Simulation summary

Q: What does r²SCAN+D4 give for triclinic Cl2H2OSe [P-1, No. 2]?
A: The ΔEf is -0.65 eV per atom.

Task: estimate the DFT (r2SCAN) result for orthorhombic Lu3Os [Pnma, No. 62].
Answer: ΔEf -0.32 eV per atom

Task: estimate the r²SCAN+rVV10 result for tetragonal Fe2GdGe2 [I4/mmm, No. 139].
Answer: ΔEf -0.47 eV per atom

Q: What does hybrid DFT (HSE06) give for trigonal B2CaH8 [P3_121, No. 152]?
A: The ΔEf is -0.37 eV per atom.

Experiment gives Ni2P (P-62m) a formation enthalpy of -44 kcal/mol (298 K).
Q: What does DFT (r2SCAN) give for hexagonal Ni2P?
A: The ΔEf is -0.49 eV per atom.

Task: estimate the DFT (r2SCAN) result for orthorhombic F5KPd2 [Imma, No. 74].
Answer: ΔEf -1.85 eV per atom

Q: What does DFT-PBE give for CsCl-type BiTh?
A: The ΔEf is -0.55 eV per atom.

Task: estimate the DFT (r2SCAN) result for monoclinic Cr2F6LiNa [Pc, No. 7].
Answer: ΔEf -2.81 eV per atom

Task: estimate the DFT (r2SCAN) result for tetragonal FeO7Ra3Ru [I4mm, No. 107].
Answer: ΔEf -2.17 eV per atom

Q: What does hybrid DFT (HSE06) give for tetragonal AsBa4F11 [I4, No. 79]?
A: The ΔEf is -3.52 eV per atom.

Q: What does DFT (r2SCAN) give for tetragonal Co11Th [I4_1/amd, No. 141]?
A: The ΔEf is -0.07 eV per atom.

Task: estimate the DFT (r2SCAN) result for Ca2CrWO6 [P21/c].
Answer: ΔEf -2.80 eV per atom

Experiment gives Pt2Si (I4/mmm) a formation enthalpy of -213.4 kJ/mol.
Q: What does DFT (r2SCAN) give for tetragonal Pt2Si?
A: The ΔEf is -0.77 eV per atom.

Q: What does DFT (r2SCAN) give for Sr2CrRuO6 [P-3m1]?
A: The ΔEf is -2.41 eV per atom.

Task: estimate the r²SCAN+U result for monoclinic CrF5Sc [C2/c, No. 15].
Answer: ΔEf -3.57 eV per atom

Q: What does DFT (r2SCAN) give for orthorhombic BCCrV [Cmcm, No. 63]?
A: The ΔEf is -0.53 eV per atom.

Q: What does DFT (r2SCAN) give for Lu3InO6 [R-3]?
A: The ΔEf is -3.34 eV per atom.

Q: What does DFT (r2SCAN) give for rhombohedral Ca3NaO6Os [R-3c, No. 167]?
A: The ΔEf is -2.47 eV per atom.

Q: What does DFT (r2SCAN) give for triclinic AlBaCaO6Ru [P1, No. 1]?
A: The ΔEf is -2.53 eV per atom.

Q: What does DFT (r2SCAN) give for marcasite-type MnSb2?
A: The ΔEf is -0.11 eV per atom.

Task: estimate the DFT (r2SCAN) result for orthorhombic K2Pd3Te4 [Fmmm, No. 69].
Answer: ΔEf -0.70 eV per atom

Task: estimate the DFT (r2SCAN) result for hexagonal Br3CoRb [P6_3/mmc, No. 194].
Answer: ΔEf -1.21 eV per atom

Q: What does HSEsol give for rhombohedral KNa2Sb3Zn3 [R32, No. 155]?
A: The ΔEf is -0.36 eV per atom.

Q: What does DFT (r2SCAN) give for cubic CaGePd [P2_13, No. 198]?
A: The ΔEf is -0.74 eV per atom.